Calculated properties

Q: What does rev-vdW-DF2 give for GaAl2BN4 (#156)?
A: The formation energy is -0.44 eV/atom.

Task: estimate the revPBE result for InGaAl4N6 (#8) (remark: doubtful).
Answer: hole mass (harmonic mean over directions) 0.902 m_e

Q: What does LDA give for WReSnSe6 (#8) (biaxial ε_∥ = -2%, (001) plane)?
A: The density of states within about 0.2 eV of the Fermi level is 0.351 states/eV per atom.

Task: estimate the PBEsol result for ZrSiC2 (#186) (biaxial ε_∥ = -3%, (0001) plane).
Answer: strain normal to the (0001) plane 1.564 %

Task: estimate the rev-vdW-DF2 result for PtWSe4 (#10).
Answer: volume 21.6 Å³/atom

Q: What does PBEsol give for a two-dimensional (2D) nanosheet of Bi2Sb2SeTe5 (uniaxial Δa/a_0 = +3% at fixed transverse dimensions, with a the shortest lattice vector)?
A: The electron affinity is 4.76 eV.

Task: estimate the PBE result for Nb3MoS8 (#8) (biaxial ε_∥ = +1.2%, (100) plane).
Answer: calculated band gap 0.00 eV

Q: What does HSE06 give for Sc2CaTiO6 (#146)?
A: The calculated band gap is 5.06 eV.

Task: estimate the PBE result for YScGaN3 (#44).
Answer: mean electron effective mass 0.35 m_e

Q: What does rev-vdW-DF2 give for Ge2SSe (Pmc21)?
A: The volume is 22.2 Å³/atom.

Task: estimate the HSE06@PBE result for W4S7Se (#156) (biaxial ε_∥ = +0.5%, (0001) plane).
Answer: calculated band gap 1.20 eV

Task: estimate the PBE result for Hf6Co8Ni8P7 (#225).
Answer: lattice constant a 11.23 Å

Q: What does PBE give for TiTaSiGe (#47) (under uniaxial strain of +1% in the [100] direction)?
A: The volume is 16.0 Å³/atom.

Q: What does PBE give for YScInN3 (#44)?
A: The calculated smallest direct gap is 1.497 eV.

Q: What does SevenNet-l3i5 (machine-learned potential) give for Ni3Cu3InBi (#6) (remark: doubtful: it relaxed to a cell whose proportions differ from the given one's by over 8%; without LO-TO splitting)?
A: The highest zone-center phonon frequency is 235 cm-1.

Task: estimate the PBE+U result for Li2TaVO6 (#148).
Answer: calculated smallest direct gap 1.832 eV

Task: estimate the RPBE result for RuCuAl (#216) (biaxial ε_∥ = +1.5%, (111) plane).
Answer: energy relative to the unstrained cell 1.362 meV/atom

Task: estimate the r²SCAN result for antimony(V) oxide (#14) (biaxial ε_∥ = -0.8%, (100) plane).
Answer: longest distance from O to its first shell of neighbours 2.149 Å and strain normal to the (100) plane 0.674 %

Task: estimate the PET-OMat-S (machine-learned potential) result for InAlN2 (#166) (in the ScAlN2 lattice).
Answer: elastic constant C44 141.0 GPa, Poisson's ratio (Hill average) 0.262, longitudinal speed of sound in a polycrystal 8.204 km/s, transverse speed of sound in a polycrystal 4.659 km/s and elastic Debye temperature 716.0 K

Task: estimate the PBE result for CoPdCu (#164) (biaxial ε_∥ = +1.5%, (0001) plane).
Answer: density of states within about 0.2 eV of the Fermi level 0.964 states/eV per atom, spin polarisation near the Fermi level -65.28 % and largest spin moment on one atom 1.771 μB

Task: estimate the PBEsol result for Cu8Sb3As (#99).
Answer: volume 15.3 Å³/atom

Q: What does PET-MAD-S 1.6+D3(BJ) (machine-learned potential) give for wurtzite mercury telluride (biaxial ε_∥ = +1.5%, (11-20) plane)?
A: The lowest optical phonon at the zone centre (negative if imaginary) is 18.83 cm⁻¹.

Task: estimate the WC result for nickel monoboride (#194) (biaxially strained by +3% in the (0001) plane, cell otherwise fixed).
Answer: density of states within about 0.2 eV of the Fermi level 0.579 states/eV per atom and mean Fermi velocity 3.688 10⁵ m/s

Q: What does r²SCAN give for Ni2Cu3Al3 (#12) (biaxially strained by +3% in the (010) plane, cell otherwise fixed)?
A: The density of states within about 0.2 eV of the Fermi level is 0.340 states/eV per atom.